DFT results

According to HSE, Fr4BiAsP4 (Fmm2) has a mean distance from Bi to its 2 nearest neighbours of 2.580 Å.
According to r²SCAN, YBi₃O₂S₄ (Cm, no. 8) has a mean distance from Bi to its 2 nearest neighbours of 2.353 Å and a mean distance from Y to its 2 nearest neighbours of 2.249 Å.
According to r²SCAN, Y₃BiO₂S₄ (Cm, no. 8) has a mean distance from Bi to its 2 nearest neighbours of 2.407 Å and a mean distance from Y to its 2 nearest neighbours of 2.248 Å.